{"formula": "reaction Ru(dmpd)2* + O* → Ru(CH3C(CH)CHC(CH2)CH3)(dmpd)* + OH* on Ru(0001)", "case": "dmpd: 2,4-dimethylpentadienyl", "xc": "rev-vdW-DF2", "remark": "this method missed its lab check; a lower path, on which other bonds change too, may exist", "ETS − EIS, with the reactants adsorbed separately as the initial state [eV]": 1.14}